Calculated properties

Task: estimate the r²SCAN+U result for U2Rb2CsO7 [Cmcm].
Answer: nearest neighbours (U–O) 1.92 Å, nearest neighbours (Rb–O) 2.86 Å and nearest neighbours (Cs–O) 3.09 Å